DFT results

Compound; System; Method; Result
third transition state in the aqueous cleavage of the Si-N bond of Si(NH2)(OH)2-N(SiH3)2 (a cluster model of silicon nitride) by F⁻ with NH4⁺; "3 further explicit waters, etchant at 1 mol/L, its parts already together, associative path; at this point: H transfer"; ωB97M-V/SMD//B3LYP-D4; "Si(central)–N(leaving) Wiberg index 0.47; IAO charge on the central Si atom 1.81 e; IAO charge on the leaving N -1.21 e"
first intermediate of the wet-etch step in which aqueous H₃PO₄ breaks the Si-N bond of the silicon nitride cluster SiF₃-N(SiH₃)₂; "1 further explicit water, etchant at 1 mol/L, associative path; at this point: adduct"; ωB97M-V/SMD//B3LYP-D4; "Si(central)–N(leaving) Wiberg index 0.77; IAO charge on the central Si atom 1.97 e; IAO charge on the leaving N -1.33 e; WBI(Si–O, new bond) 0.44"
first transition state in the aqueous cleavage of the Si-N bond of Si(NH2)2(OH)-N(SiH3)2 (a cluster model of silicon nitride) by HO2⁻ (keeping its O-O bond); "3 further explicit waters, etchant at 1 mol/L, associative path; at this point: Si-O forms"; ωB97M-V/SMD//B3LYP-D4; "Si(central)–N(leaving) Wiberg index 0.69; IAO charge on the central Si atom 1.73 e; IAO charge on the leaving N -1.33 e; Wiberg index for the partially formed Si-O bond 0.13"
the second transition state in the aqueous cleavage of the Si-N bond of SiF2-NH in the ring SiF2NH(SiH2NH)2 (a cluster model of silicon nitride) by water (helped by H3PO4); "3 further explicit waters, etchant at 1 mol/L, associative path; at this point: H transfer"; ωB97M-V/SMD//B3LYP-D4; "Si(central)–N(leaving) Wiberg index 0.76; IAO charge on the central Si atom 1.89 e; IAO charge on the leaving N -1.17 e"
second transition state in the aqueous cleavage of the Si-N bond of Si(OSiH3)(NH2)2-NHSiH3 (a cluster model of silicon oxynitride) by F⁻ with NH4⁺; "3 further explicit waters, etchant at 1 mol/L, its parts already together, associative path; at this point: H transfer"; ωB97M-V/SMD//B3LYP-D4; "Si(central)–N(leaving) Wiberg index 0.57; IAO charge on the central Si atom 1.78 e; IAO charge on the leaving N -1.05 e"
TS2 for NH₃-assisted Si–N hydrolysis of Si(NH₂)(OH)₂-NHSiH₃ (Si3N4 cluster model) in water; "3 further explicit waters, etchant at 1 mol/L, associative path; at this point: H transfer"; ωB97M-V/SMD//B3LYP-D4; "Si(central)–N(leaving) Wiberg index 0.73; IAO charge on the central Si atom 1.78 e; IAO charge on the leaving N -1.19 e"
the fourth transition state in the aqueous cleavage of the Si-N bond of Si(NH2)(OH)2-N(SiH3)2 (a cluster model of silicon nitride) by OH⁻ with N(CH3)4⁺; "3 further explicit waters, etchant at 1 mol/L, its parts already together, associative path; at this point: Si-N breaks and H transfer"; ωB97M-V/SMD//B3LYP-D4; "Si(central)–N(leaving) Wiberg index 0.18; IAO charge on the central Si atom 1.82 e; IAO charge on the leaving N -1.37 e"
second transition state for cleavage of the Si-N bond in the silicon nitride cluster model Si(OH)₂F-NHSiH₃ by aqueous H₂F₃⁻; "3 further explicit waters, etchant at 1 mol/L, associative path; at this point: Si-N breaks"; ωB97M-V/SMD//B3LYP-D4; "Si(central)–N(leaving) Wiberg index 0.14; IAO charge on the central Si atom 2.00 e; IAO charge on the leaving N -0.99 e"
first intermediate in the aqueous cleavage of the Si-N bond of Si(OH)2F-NHSiH3 (a cluster model of silicon nitride) by HF with H3PO4; "3 further explicit waters, etchant at 1 mol/L, its parts already together, associative path; at this point: adduct"; ωB97M-V/SMD//B3LYP-D4; "Si(central)–N(leaving) Wiberg index 0.43; IAO charge on the central Si atom 1.91 e; IAO charge on the leaving N -0.95 e"
transition state 3 for Si-N bond scission of Si(NH₂)₂(OH)-NHSiH₃ (cluster model of Si3N4) by H2O in water; "4 further explicit waters, in pure water, associative path; at this point: H transfer"; ωB97M-V/SMD//B3LYP-D4; "Si(central)–N(leaving) Wiberg index 0.52; IAO charge on the central Si atom 1.77 e; IAO charge on the leaving N -1.03 e"
the second intermediate in the aqueous cleavage of the Si-N bond of SiF3-NHSiH3 (a cluster model of silicon nitride) by acid hydrolysis with H3O⁺; "4 further explicit waters, etchant at 1 mol/L, associative path; at this point: adduct"; ωB97M-V/SMD//B3LYP-D4; "Si(central)–N(leaving) Wiberg index 0.45; IAO charge on the central Si atom 2.02 e; IAO charge on the leaving N -0.95 e; WBI(Si–O, new bond) 0.71"
the second intermediate in the aqueous cleavage of the Si-N bond of SiCl(OH)2-NHSiH3 (a cluster model of nitride with leftover Cl) by OH⁻ with N(CH3)4⁺; "3 further explicit waters, etchant at 1 mol/L, its parts already together, associative path; at this point: adduct"; ωB97M-V/SMD//B3LYP-D4; "Si(central)–N(leaving) Wiberg index 0.42; IAO charge on the central Si atom 1.75 e; IAO charge on the leaving N -0.95 e"